crystal	space group	system	functional	result
Rh4TiScGe4	Cmmm	-	r2SCAN	atomic volume 16 Å^3/atom
SnAgCl3	P1	-	SevenNet-l3i5+D3(BJ) (machine-learned potential)	G_Hill 3.51 GPa; Young's modulus (Voigt–Reuss–Hill average) 9.75 GPa; Poisson's ratio (Voigt–Reuss–Hill average) 0.387; isotropic aggregate V_P 2.292 km/s; polycrystalline transverse sound velocity 0.984 km/s; elastic Debye temperature θ_D 106.0 K
LaNbS4	C2/c	-	M06	calculated band gap E_g 1.8 eV
PbAg2SrCl6	R-3	ε_[1-100] = +0.75%, uniaxial	r2SCAN	softest optical mode frequency at q = 0 (negative if unstable) 37.05 1/cm